formula & symmetry & system & theory & remark & result \\
\hline
bare Rh(111) & - & Al atom (in AlCl2; bonded to 2 Cl, and to 3 Rh of the surface) of reacted AlCl3 (split into AlCl2 (on Rh) and Cl (on Rh)), coverage 1.01 per nm² & PBEsol ΔSCF on r2SCAN+rVV10 geometries & not checked against measurements; other products may be lower & work-function-corrected Al 2p3/2 binding energy shift vs. Al with 3 bonded Cl neighbours in AlCl3 vapour (Φ of the adsorbate-free surface added) -3.96 eV \\
amorphous InGaZnO4 quenched at 3 K/ps & - & O atom (bonded to 3 In and 1 Zn at 2.05 to 2.15 Å), defect-free, quenched sample 8 & r2SCAN meta-GGA & such values missed their lab check; a learned potential made the glass & electric quadrupole coupling constant C_Q of the O-17 nucleus -2.74 MHz; EFG asymmetry parameter η 0.79 \\
Ta(NMe2)5 adsorbed on fluorinated monoclinic HfO2(001), with 7.6 bridging F per nm² & - & coverage 0.95 per nm², intact & ωB97M-V//r2SCAN+rVV10 & not checked against measurements; one of several forms of this termination; the surface is metastable, as it has a lower form & E_slab+ads − E_slab − E_ads,free -1.55 eV \\
gas-phase abstraction TS connecting the reactants ZnCl2 + SiH3 to the products ZnCl + SiH3Cl & - & doublet path & ωB97X-D3(BJ) & - & imaginary frequency magnitude 193 1/cm; r(Zn–Si) for the extra bond linking the two reactants 2.58 Å; Mayer bond order of the additional Zn–Si bond between the two reactants 0.55; Hirshfeld charge of the first reactant fragment -0.02 e; net spin population on the first reactant fragment 0.62 \\
Ru(0001)-(2×2) with 0.25 ML of O in hcp sites & - & Cl atom (bonded to Hf) of intact adsorbed HfCl4, coverage 0.99 per nm² & r2SCAN ΔSCF on r2SCAN+rVV10 geometries & not checked against measurements & chemical shift of the chlorine 2p3/2 binding energy relative to chlorine bonded to hafnium in HfCl4 vapour, corrected by adding the work function of the adsorbate-free surface -2.24 eV; initial-state term of ΔE_B(Cl 2p3/2) relative to Cl attached to Hf in HfCl4 gas, after adding the work function Φ of the adsorbate-free surface -0.39 eV; final-state contribution to the Cl 2p3/2 core-level shift relative to Cl bonded to Hf in gas-phase HfCl4, with the work function of the adsorbate-free surface added -1.85 eV \\
unpassivated silicon (100) in the p(2×2) tilted-dimer structure & - & N atom (in C3H10NSi; bonded to H and Si, and to Si of the surface) of reacted SiMe3(NHSiMe3) (split into C3H9Si (on Si) and C3H10NSi (on Si)), coverage 0.85 per nm² & HSE06 ΔSCF on r2SCAN+rVV10 geometries & not checked against measurements; other products may be lower & core-level N 1s binding-energy shift (relative to N bonded to H and 2 Si in gaseous SiMe3(NHSiMe3)) -0.71 eV \\
Zr_Mo–H_ad complex in free-standing monolayer 2H-MoS2 & - & - & HSE06 hybrid DFT & the same atoms are lower as another defect; not checked against measurements & binding energy (> 0 is attractive) for neutral pair from neutral constituents 1.57 eV \\
iridium (Ir) & Fm-3m & free-standing 0.77 nm thick (100) film, 4 atomic layers, with 6.7 Cl atoms/nm² adsorbed in an ordered layer on the top face, 300 K, current along [011] & r2SCAN meta-GGA & not checked against measurements & Sharvin conductance per width G_Sh/W at a Fermi-level offset of -0.2 eV 15.0 G₀/nm; Sharvin conductance per width G_Sh/W at a Fermi-level offset of -0.1 eV 14.1 G₀/nm; Sharvin conductance per width G_Sh/W at a Fermi-level offset of +0.1 eV 12.7 G₀/nm; Sharvin conductance per width G_Sh/W at a Fermi-level offset of +0.2 eV 10.9 G₀/nm \\
non-crystalline Al2O3 with 7.2 surface OH groups per square nanometer & - & reaction [C6H5N]H* + Ru(EtCp)2 → [C6H5N]Ru(EtCp)* + EtCpH (Ru(EtCp)2 = bis(ethylcyclopentadienyl)ruthenium) at a full inhibitor layer of aniline (bound by aniline + OH* → C6H6N* + H2O; 4.5 per nm²), less one molecule per cell,, 1.11 nm² cell, gas at 10 Pa & transition-state theory on rev-vdW-DF2//r2SCAN+rVV10 & not checked against measurements; a higher saddle may lie on the way; crowded by its periodic images; one patch of a glass that a learned potential made; the slab has a lower form; with estimated vibrations & Arrhenius activation energy referenced to the adsorbed state at 250 °C 3.84 eV; log10(k/s⁻¹) from the adsorbed state at 250 °C -25.1 \\
gaseous Hf(EtCp) & - & name: (ethylcyclopentadienyl)hafnium & B2GP-PLYP-D3(BJ)//ωB97X-D3(BJ) & not checked against measurements; a ground state's spin is unsure; spin-contaminated & VDE (anion) 0.28 eV \\
surface reaction CH3C(CH2)NH2_ads → CH3C(CH)NH2_ads + H_ads on NiAl(110), Al/Ni termination & - & - & rev-vdW-DF2 & not checked against measurements & reaction energy with each species adsorbed separately 0.05 eV \\
zircon-type hafnium silicate & - & Ru in an interstitial position (Ru_i) & G0W0 from r2SCAN + r2SCAN relaxation energies & a lower state may be missing; less sure for a partly filled d or f shell; a charge may not be stable; the host's gap may be too narrow; not converged with the cell's size; not checked against measurements & (+2/+1) defect level above the top of the valence band 4.26 eV; (+1/0) defect level above the top of the valence band 4.56 eV \\
product complex of the gas-phase reaction HF + Si(OH)3(Si(OH)3) → SiH(OH)3 + SiF(OH)3 & - & singlet; second reactant: a molecular model of an oxygen vacancy, which is an Si-Si bond; surface modeled: silica & PW6B95-D3(BJ)//ωB97X-D3(BJ) & not checked against measurements & H − H(separated reactants) at 298 K -213.5 kJ/mol \\
substrate-free ZrO2 film 4 cation layers thick, cut parallel to the (111) plane of the monoclinic P21/c crystal & - & bare & r2SCAN+rVV10 & not checked against measurements & ⟨q_Bader⟩ of cations in cation layer 1 (surface layer = 1, average of both faces) 2.63 e; ⟨q_Bader⟩ of cations in cation layer 2 (surface layer = 1, average of both faces) 2.67 e \\
isolated neutral N–Cd diatomic system & - & lowest electronic state found, relative to the separate atoms & scalar-relativistic PBE0 & not checked against measurements & interaction energy at a separation of 1 Å 51.06 eV; interaction energy at a separation of 1.1 Å 32.52 eV; interaction energy at a separation of 1.2 Å 20.71 eV; interaction energy at a separation of 1.3 Å 13.08 eV; interaction energy at a separation of 1.4 Å 8.158 eV; interaction energy at a separation of 1.5 Å 5.007 eV \\
amorphous SiO2 with 4.1 OH per nm² & - & Al atom (bonded to H and 2 C, and to O of the surface) of intact adsorbed AlHMe2, coverage 0.69 per nm² & r2SCAN ΔSCF on r2SCAN+rVV10 geometries & not checked against measurements; one small patch, and a learned potential made the glass; the surface is metastable, as it has a lower form; at best metastable, as a reacted form is lower & core-level Al 2p3/2 binding-energy shift (relative to Al bonded to H and 2 C in gaseous AlHMe2) -1.63 eV; initial-state part of the Al 2p3/2 shift (relative to Al bonded to H and 2 C in gaseous AlHMe2) -0.69 eV; final-state (screening) part of the Al 2p3/2 shift (relative to Al bonded to H and 2 C in gaseous AlHMe2) -0.94 eV \\
amorphous In-Ga-Zn oxide (In:Ga:Zn = 1:4:1) & - & In atom (neighbours O at 2.06, 2.12, 2.16, 2.18 and 2.24 Å; nearest metal Zn at 2.92 Å; 4.49 Å from the defect) at interstitial H (charge 0; as a hydroxyl; nearest metals Ga at 2.1 Å, Ga at 2.4 Å, Zn at 2.4 Å, Ga at 2.6 Å and Ga at 3.3 Å) & LAK on r2SCAN geometries & a learned potential made the glass; it may ionize in a larger cell; this form is never the stable one in HSE06 & s-orbital spin population in the atom's PAW sphere 0.001 electrons; p-electron spin moment of the atom within its PAW sphere 0.000 electrons; local d spin magnetization in the PAW sphere 0.000 electrons \\
amorphous In2O3 & - & O atom (bonded to 4 In; 3.17 Å from the defect) at interstitial H (charge +1; as a hydroxyl; nearest metals In at 2.6 Å, In at 2.8 Å, In at 2.9 Å, In at 3.2 Å and In at 3.3 Å) & LAK on r2SCAN geometries & such values missed their lab check; a learned potential made the glass & electric quadrupole coupling constant C_Q of the O-17 nucleus 2.29 MHz \\
rutile cell of 8 TiO2 formula units in which germanium replaces 5 of the titanium atoms & - & one quasi-random cell, stress-free, space group Immm & r2SCAN+rVV10 & not checked against measurements & O character of the VBM 0.99; Ti weight at the conduction band minimum (CBM) 0.85; Ge weight at the conduction band minimum (CBM) 0.08; O weight at the conduction band minimum (CBM) 0.07 \\
gaseous VCp⁺ & - & cation of: (cyclopentadienyl)vanadium & ωB97M-V//ωB97X-D3(BJ) & - & 2S+1 (ground state) 4 \\
an adatom of Sn on free-standing monolayer GaS & - & - & r2SCAN+rVV10 & not checked against measurements & formation enthalpy of the neutral defect relative to α-Sn 2.64 eV \\
D019 Al3Y(0001) with one adsorbed C atom per cell & - & 137 Å² surface cell & r2SCAN + Boltzmann transport & this method missed its lab check on pure metals; includes a change of the whole surface's reconstruction & diffuse scattering fraction 1 - p (0 for specular scattering) 0.719; Δρ·d per surface, thick-film limit 43.13 μΩ cm nm; defect cross-section for diffuse scattering 53.4 Å²; ρt (defective) − ρt (clean), scaled to an areal defect density of 1 nm⁻² 32.03 μΩ cm nm \\
Si nitride Si-N scission by H3PO4 (Si(NHSiH3)F2-NHSiH3 cluster, aqueous phase) & - & 3 further explicit waters, etchant at 1 mol/L, associative path & ωB97M-V/SMD//B3LYP-D4 & this method missed its lab check & relative electronic energy of the pre-reactive complex (separated reactants set to zero) -33.4 kJ/mol; electronic energy of the first transition state (Si-O bond formation) relative to the separated reactants -33.5 kJ/mol; electronic energy of adduct IM1 with respect to the separated reactants -44.8 kJ/mol; electronic energy of the second transition state (2 hydrogen transfers) with respect to the isolated reactants -30.0 kJ/mol; electronic energy of the second intermediate (adduct) relative to the isolated reactants -80.6 kJ/mol; electronic energy of TS3 (Si-N bond cleavage) relative to the separated reactants -50.5 kJ/mol \\
TiSi2 & Fddd & interstitial Ti, with a the shortest axis and c the longest & PBEsol + transition-state theory with r2SCAN vibrations & the same calculation in r2SCAN missed its lab check on diffusion in compounds & log10(D_defect,a / cm² s⁻¹) at 300 °C -10.7 \\